Formula & System & Functional & Remark & Binding energy of occupied level 12, counted from the highest, with levels of like energy grouped [eV] & Binding energy of occupied level 13, counted from the highest, with levels of like energy grouped [eV] \\
\hline
gaseous GeH3(iBu) & name: isobutylgermane & G0W0@ωB97X-D3(BJ)//ωB97X-D3(BJ) & not checked against measurements & 22.3 & 25.5 \\